Calculated properties

r²SCAN run on Mg14 Si1 Zn1 [P-6m2] finished: ⟨V_Bader⟩(Mg) = 11.8 Å3, ⟨V_Bader⟩(Zn) = 41.1 Å3, ⟨V_Bader⟩(Si) = 49.2 Å3
r²SCAN run on eta-Mo3Fe3N [Fd-3m] finished: Vzz(Mo) = 3.33 ×10²¹ V/m², EFG asymmetry parameter η at the Mo site = 0.71, abs(CQ) for Mo = 1.77 MHz, frequency of the uppermost Mo NQR line = 0.491 MHz, Vzz(N) = 0.14 ×10²¹ V/m², EFG asymmetry parameter η at the N site = 0.00